DFT results

1. I$_{3}$Na$_{2}$Rb (Immm): r2SCAN + SOC spin-orbit-induced spin splitting in the valence band 0.00 meV, valence-band spin-splitting constant 0.00 eV Å, conduction band spin-splitting energy 0.00 meV, spin-splitting parameter α of the conduction band 0.00 eV Å